First-principles data

At the PBEsol level, GaBP2 (Cm) shows a B0 of 115 GPa. According to PET-OMat-S (machine-learned potential), Mo2N (R-3m) (at 8 GPa) has a min. optical phonon freq. at Γ (imag. as negative) of 167.3 cm^-1.